With LDA, we obtain for the (100) facet of HgMg2 in Pnma, no. 62 (thickness t = 9.2 Å) a mean density of states in a window of roughly ±0.2 eV centred on EF of 0.298 states/eV per atom. With HSE06@PBE, we obtain for the (100) surface of Ga4AlAs5 in I-4 (18.0 Å film) an electron affinity (EA) of 3.78 eV. With SevenNet-l3i5 (machine-learned potential), we obtain for phosphorus replacing germanium (P_Ge) (site 4 of 6) in Ge6Si in C2/m, no. 12 (sublattice concentration 1/36) a substitution energy of 0.06 eV. Calculations on the (10-11) surface of hexagonal Ag2O in P-3m1 (12.1 Å film) with PBE yield a calculated VBM–CBM gap of 0.00 eV. In experiments on bulk Ag2O (Pn-3m), the band gap is 1.2 eV (300 K). Calculations on a neutral Li interstitial in Li5TiP3 in P-1 (36-atom cell) with LDA (remark: doubtful: the moment doesn't fit the electron count, so bands are partly filled on this k-mesh) yield a total spin magnetic moment of the cell of 0.574 μB and a maximum atom-resolved spin moment of 0.099 μB. Calculations on CuAu-ordered GaInSb2 with PET-MAD-S 1.6+D3(BJ) (machine-learned potential) yield a c44 of 31.74 GPa, a νH of 0.280, a polycrystalline longitudinal sound velocity of 3.708 km s⁻¹, a speed of sound (shear waves, polycrystal) of 2.049 km s⁻¹ and a θD from elastic constants of 215.5 K. With PBE, we obtain for InAlGa6P8 in Pm, no. 6 a mixing energy relative to Ga3AlP4 and Ga3InP4 in the R3m structure of -1.379 meV per atom. With LDA (VWN), we obtain for an ultrathin sheet of PtSnS2Se2 in P2/m, no. 10 (3-layer slab) a calculated direct band gap of 1.124 eV. With r2SCAN, we obtain for SnRb2Br2Cl4 in I4/mmm, no. 139 (remark: doubtful) a hole conductivity effective mass (directional harmonic mean) of 1.258 m_0. Calculations on the (010) facet of Mo4V in Fmmm, no. 69 (thickness t = 8.9 Å) with vdW-DF-cx yield a mean density of states in a window of roughly ±0.2 eV centred on EF of 0.945 states/eV per atom. With PBE, we obtain for the (110) surface of chalcopyrite CuGaSe2 in I-42d (3.9 Å film) (remark: doubtful: it includes the strain energy of another functional's geometry) a γ_surf of 0.24 J m-2. With PET-OMat-S (machine-learned potential), we obtain for Al2Sc3YN6 in C2, no. 5 an ω_max(Γ) of the simulation cell of 661.1 cm⁻¹. With PBEsol, we obtain for RbCsTeSe4 in Cm, no. 8 an avg. distance from Rb to its 10 NNs of 3.657 Å and an avg. distance from Cs to its 10 NNs of 3.661 Å. Calculations on the (010) facet of CdAs in Pbca, no. 61 (thickness t = 7.8 Å) with r2SCAN yield an ionization potential of 4.71 eV. Calculations on chlorine replacing oxygen (Cl_O) (site 3 of 3) in V3TiO8 in Cmmm, no. 65 (sublattice concentration 1/16) with r2SCAN (remark: doubtful) yield a substitution energy of 2.01 eV. Calculations on the (100) facet of BiSr4Sb in I4mm, no. 107 (thickness t = 7.5 Å) with PBEsol yield a γ_surf of 0.54 J m-2.